As measured, ScO(OH) (orthorhombic, Cmcm) has a density of 3020 kg/m³. optB86b-vdW gives ScO(OH) in Pmn21 a density of 3.42 g/cm³ and an energy above competing phases of 9 meV/atom.